First-principles data

DFT-PBE run on Co2 Ga1 Ge1 Pt2 in No. 187, cell parameters taken from Co₂Pt₂SiGe finished: DOS near EF (about ±0.2 eV) = 0.791 states/eV per atom, spin polarisation near the Fermi level = -38.08 %, largest on-site spin moment = 0.970 μ_B